DFT results

Sr2PtGe in P21/m, #11 was studied in r2SCAN meta-GGA, where its first-neighbor distance r(Pt–Ge) equals 2.51 Å, its first-neighbor distance r(Sr–Pt) equals 3.05 Å and its first-neighbor distance r(Sr–Ge) equals 3.10 Å.

YHg in Pm-3m, #221 was studied in r2SCAN meta-GGA, where its first-neighbor distance r(Y–Hg) equals 3.21 Å.

Pd2AgAl8 in C2/m, #12 was studied in r2SCAN meta-GGA, where its first-neighbor distance r(Al–Al) equals 2.46 Å, its first-neighbor distance r(Pd–Al) equals 2.58 Å and its first-neighbor distance r(Ag–Al) equals 2.63 Å.

Within r2SCAN meta-GGA, Ti4Zn5Ga2 in P2/m, #10 is found to have a first-neighbor distance r(Ga–Ga) of 2.49 Å, a first-neighbor distance r(Zn–Ga) of 2.54 Å, a first-neighbor distance r(Zn–Zn) of 2.56 Å, a first-neighbor distance r(Ti–Ga) of 2.73 Å and a first-neighbor distance r(Ti–Zn) of 2.79 Å.

Within r2SCAN+U, LaNp2O6 in P-1, #2 is found to have a first-neighbor distance r(Np–O) of 2.09 Å and a first-neighbor distance r(La–O) of 2.42 Å.

NbRuRhGa in I-4m2, #119 was studied in r2SCAN meta-GGA, where its first-neighbor distance r(Nb–Rh) equals 2.69 Å, its first-neighbor distance r(Nb–Ru) equals 2.69 Å and its first-neighbor distance r(Ru–Ga) equals 2.69 Å.

Sr3(SeO3)2Cl2 in C2 was studied in r2SCAN meta-GGA, where its first-neighbor distance r(Se–O) equals 1.68 Å, its first-neighbor distance r(Sr–O) equals 2.49 Å and its first-neighbor distance r(Sr–Cl) equals 3.04 Å.

Rb2CeW3O12 in R-3m, #166 was studied in r2SCAN meta-GGA, where its first-neighbor distance r(W–O) equals 1.88 Å, its first-neighbor distance r(Ce–O) equals 2.24 Å and its first-neighbor distance r(Rb–O) equals 3.12 Å.

Within r2SCAN+U, YCu3Ni4O12 in Im-3 is found to have a first-neighbor distance r(Cu–O) of 1.85 Å, a first-neighbor distance r(Ni–O) of 1.93 Å and a first-neighbor distance r(Y–O) of 2.52 Å.

Within r2SCAN meta-GGA, V4ZnC2As in P-6m2, #187 is found to have a first-neighbor distance r(V–C) of 2.01 Å, a first-neighbor distance r(V–As) of 2.50 Å and a first-neighbor distance r(V–Zn) of 2.74 Å.

Within r2SCAN meta-GGA, BaPd in Pnma, #62 is found to have a first-neighbor distance r(Pd–Pd) of 2.86 Å and a first-neighbor distance r(Ba–Pd) of 3.31 Å.

Within r2SCAN meta-GGA, Pd5Ag2 in R-3m is found to have a first-neighbor distance r(Pd–Pd) of 2.69 Å and a first-neighbor distance r(Pd–Ag) of 2.73 Å.

Ra2Cu2VF12 in P-1 was studied in r2SCAN+U, where its first-neighbor distance r(V–F) equals 1.80 Å, its first-neighbor distance r(Cu–F) equals 1.86 Å and its first-neighbor distance r(Ra–F) equals 2.78 Å.

Within r2SCAN meta-GGA, Sr2Zn2Ge in C2/m, #12 is found to have a first-neighbor distance r(Zn–Zn) of 2.54 Å, a first-neighbor distance r(Zn–Ge) of 2.56 Å, a first-neighbor distance r(Sr–Zn) of 3.22 Å and a first-neighbor distance r(Sr–Ge) of 3.25 Å.

Within r2SCAN+U+rVV10, MnGa2Br6 in C2/c, #15 is found to have a first-neighbor distance r(Ga–Br) of 2.32 Å and a first-neighbor distance r(Mn–Br) of 2.56 Å.

SrIrSbO6 in P-31c, #163 was studied in r2SCAN meta-GGA, where its first-neighbor distance r(Ir–O) equals 1.97 Å, its first-neighbor distance r(Sb–O) equals 2.00 Å and its first-neighbor distance r(Sr–O) equals 2.55 Å.